Computed values

Q: What does r2SCAN+rVV10 give for Rb4Np3S10 (I4/mmm)?
A: The average volume per atom is 29 Å^3/atom.

Task: estimate the DFT-r2SCAN result for ErCuW$_{2}$O$_{8}$ (P2/c, no. 13).
Answer: average volume per atom 12 Å^3/atom

Task: estimate the r2SCAN+U result for V$_{2}$O$_{3}$F (Amm2, no. 38).
Answer: energy above the convex hull 2 meV/atom and density 4.41 g/cm^3
Experiment gives V2O3F (rutile, P42/mnm) a density of 4.57 g/cm³ (X-ray density, X-ray cell).

Q: What does DFT-r2SCAN give for Pt$_{2}$GaCrO$_{8}$ (Cmmm, no. 65)?
A: The perceptual lightness L* is 55, the redness (a*) is 0.00, the b* is -6 and the chroma in the CIE L*a*b* colour space is 6.

Task: estimate the DFT-r2SCAN result for RhCuGa$_{4}$ (I4$_{1}$/amd, no. 141).
Answer: optical absorption per unit volume of a small spherical particle in water between 400 and 700 nm 19 μm²/μm³ and optical absorption per unit volume of a small spherical particle in water between 700 and 1350 nm 2.5 μm²/μm³

Task: estimate the DFT-r2SCAN result for Ta4FeB (P4/mcc).
Answer: calculated band gap 0.0 eV

Q: What does DFT-r2SCAN give for SrAl$_{2}$S$_{4}$ (Cccm, no. 66)?
A: The B$_{0}$ is 40 GPa.

Q: What does DFT-r2SCAN give for Pd$_{2}$Ag$_{3}$Au$_{2}$ (C2/m, no. 12) (remark: metallic, and in good metals electrons carry most of the heat)?
A: The bulk/shear modulus ratio is 3.66, the longitudinal speed of sound is 3.77 km/s, the transverse acoustic velocity is 1.69 km/s, the average sound speed v$_{avg}$ is 1.90 km/s, the Debye temperature θ$_{D}$ is 222 K and the minimum lattice contribution to the thermal conductivity is 0.61 W m-1 K-1.

Task: estimate the r2SCAN+U+rVV10 result for Co3MnO8 (R-3m).
Answer: electron effective mass 7.40 mₑ

Q: What does DFT-r2SCAN give for Ti$_{3}$MnPd$_{2}$Al$_{3}$ (P$\bar{6}$2m, no. 189)?
A: The N(E$_{F}$) is 0.64 per eV per atom.

Q: What does DFT-r2SCAN give for Sc$_{5}$Ni$_{2}$Pt (I4/mcm, no. 140)?
A: The shortest Ni–Ni bond length is 2.32 Å, the closest Sc–Ni contact distance is 2.61 Å and the closest Sc–Pt contact distance is 2.83 Å.

Task: estimate the r2SCAN+rVV10 result for PbHgNpBr$_{6}$ (P$\bar{3}$1c, no. 163).
Answer: size of the spin moment per neptunium atom with spin-orbit interaction included 2.88 Bohr magnetons